{"compound": "Ag2ZnSiO4", "space_group": "Pc", "system": "+0.5% strain applied along the [001] axis", "method": "PET-MAD-S 1.6 (machine-learned potential)", "energy relative to the unstrained cell [meV/atom]": 0.070, "uniaxial stress, positive in tension [GPa]": 0.324}
{"compound": "CuZn2GaTe4", "space_group": "I-42m", "system": "(100)-plane biaxial strain: +1.6%, cell clamped out of plane", "method": "DFT (r2SCAN)", "energy relative to the unstrained cell [meV/atom]": 5.002, "mean in-plane stress, positive in tension [GPa]": 1.721}